With rVV10, we obtain for C8H6S2 [P21/c, no. 14] (+1.5% uniaxial strain along [001], other dimensions held) a CBM effective mass of 2.75 m0. Calculations on CrSeBr [C2/m, no. 12] with rVV10 yield a CBM effective mass of 0.60 m0. With PBEsol, we obtain for Pb2Hg6Se4Te3S [Fmm2] (on the lattice of Pb2Cd6Se4Te3S) (remark: doubtful) a CBM effective mass of 0.20 m0. Calculations on Be2SSe [I-42d] (-2% biaxial strain in the (100) plane) with TASK (remark: doubtful) yield a CBM effective mass of 0.34 m0. With LDA, we obtain for C5H8Te3 [C2/c, no. 15] a CBM effective mass of 0.86 m0. With SCAN+rVV10, we obtain for Ba2SrPbS4 [P2/m, no. 10] (remark: doubtful) a CBM effective mass of 0.48 m0. Calculations on B7NP6 [I-4m2, no. 119] (+3% biaxial strain in the (001) plane, other dimensions held) with GFN1-xTB (tight binding) yield a CBM effective mass of 0.40 m0. Calculations on CSe2 [Pbcn] with HSE06+D3 (remark: doubtful) yield a CBM effective mass of 1.24 m0. With PBEsol+D3(BJ), we obtain for AlGaS2Se [Cmc21] (+0.8% biaxial strain in the (010) plane) a CBM effective mass of 0.41 m0. With PBEsol, we obtain for Be3CdHg3S7 [R3m] (+0.5% uniaxial strain along [0001]) (remark: doubtful: the gap is so narrow that the bands may be inverted) a CBM effective mass of 0.08 m0. With TM, we obtain for LiLuS2 [R-3m, no. 166] (-4.5% biaxial strain in the (0001) plane) a CBM effective mass of 0.38 m0. Calculations on AuInSnTe4 [I-4, no. 82] (on the lattice of AgInSnTe4) with HSE06 yield a CBM effective mass of 0.09 m0. With PBEsol, we obtain for YSeF [P63/mmc, no. 194] (on the lattice of YSF) a CBM effective mass of 0.52 m0. Calculations on C16H11ClO [P1, no. 1] (+0.5% biaxial strain in the (001) plane) with r2SCAN+D3(BJ)-ATM (remark: doubtful) yield a CBM effective mass of 5.87 m0. Calculations on tetradymite-type Bi2Se2Te (+3.6% uniaxial strain along [0001], other dimensions held) with LDA yield a CBM effective mass of 0.13 m0. With WC, we obtain for CdZn5S6 [R3, no. 146] (+4.5% uniaxial strain along [11-20], other dimensions held) a CBM effective mass of 0.15 m0.